DFT results

[DFT-r2SCAN] Mn at the coincidence boundary between Rh (111) and Ti (0001), most favourable solute site, one atom per 1.00 nm² of interface, 16:13 surface-cell matching, twisted by 13.9°, Ti lattice strained 1.6% and 1.6% (remark: an idealized interface, with no sites tried inside the Ti): distance from the Mn solute to the nearest Rh atom = 2.66 Å, Bader charge of solute Mn = 0.89 e, on-site moment of the Mn solute by Hirshfeld population analysis = 3.77 μ_B, Voronoi volume of the Mn solute = 14.1 Å^3